We ran HSE06 on vacancy-mediated Cl diffusion on the O sublattice in zircon (ZrSiO4) (path: the lowest for long-range travel, charge +1) (remark: not checked against measurements) and found that its lowest principal value of the saddle's elastic dipole less the ground state's orientation average (positive if it expands the crystal) is -11.2 eV, its middle principal value of the saddle's elastic dipole less the ground state's orientation average (positive if it expands the crystal) is -3.7 eV and its highest principal value of the saddle's elastic dipole less the ground state's orientation average (positive if it expands the crystal) is 13.8 eV.

When Na diffusing interstitially in zincblende ZnS (path: the lowest for long-range travel, charge +1) is calculated with r²SCAN (remark: not checked against measurements), the lowest principal value of the saddle's elastic dipole less the ground state's orientation average (positive if it expands the crystal) is -1.8 eV, the middle principal value of the saddle's elastic dipole less the ground state's orientation average (positive if it expands the crystal) is 4.3 eV and the highest principal value of the saddle's elastic dipole less the ground state's orientation average (positive if it expands the crystal) is 9.4 eV.

When vacancy-mediated Ca diffusion on the Al sublattice in theta-Al2O3 (path: the lowest for long-range travel along one line, charge -4) is calculated with PBEsol (remark: depends on the cell's size; a rival form or path lies close; not checked against measurements), the lowest principal value of the saddle's elastic dipole less the ground state's orientation average (positive if it expands the crystal) is -5.3 eV, the middle principal value of the saddle's elastic dipole less the ground state's orientation average (positive if it expands the crystal) is 9.2 eV and the highest principal value of the saddle's elastic dipole less the ground state's orientation average (positive if it expands the crystal) is 30.3 eV.

When vacancy-mediated S diffusion on the C sublattice in diamond (C) (path: the lowest for long-range travel, charge 0) is calculated with r²SCAN (remark: this method missed its lab check), the lowest principal value of the saddle's elastic dipole less the ground state's orientation average (positive if it expands the crystal) is -24.3 eV, the middle principal value of the saddle's elastic dipole less the ground state's orientation average (positive if it expands the crystal) is 25.0 eV and the highest principal value of the saddle's elastic dipole less the ground state's orientation average (positive if it expands the crystal) is 42.9 eV.

We ran HSE06 on Br diffusing interstitially in rutile GeO2 (path: the lowest for long-range travel along one line, charge +1) (remark: not checked against measurements) and found that its lowest principal value of the saddle's elastic dipole less the ground state's orientation average (positive if it expands the crystal) is -13.5 eV, its middle principal value of the saddle's elastic dipole less the ground state's orientation average (positive if it expands the crystal) is -1.1 eV and its highest principal value of the saddle's elastic dipole less the ground state's orientation average (positive if it expands the crystal) is 10.1 eV.